Calculated properties

crystal	case	functional	remark	ground-state q_Bader(Hf) [e]	QTAIM charge of Hf in the presence of the core hole, including the hole's charge [e]
OH-terminated amorphous HfO2 (6.7 OH nm⁻²)	surface Hf atom (bonded to 6 O, and to O of the adsorbate; 3.1 Å below the adsorbate-free surface's top heavy atom) beside intact adsorbed SOCl2, at a coverage of 0.84/nm²	r2SCAN on r2SCAN+rVV10 geometries	one small patch, and a learned potential made the glass; at best metastable, as a reacted form is lower	2.64	2.79